DFT results

| Formula | Symmetry | Functional | Lowest zone-centre optic mode frequency (negative when imaginary) [cm⁻¹] |
|---|---|---|---|
| ScLuAl₂O₆ | I-42m, #121 | MACE-MPA-0 (machine-learned potential) | -263.1 |